Computed values

1. stannite-type CuMn2InSe4 (space group I-42m), -2.25% biaxial strain in the (001) plane: AM05 highest spin moment of any atom 4.112 μB
2. Li2Pd3O4 (space group Immm): HSE06 maximum zone-centre phonon frequency ω_max of the modelled cell 635.6 cm-1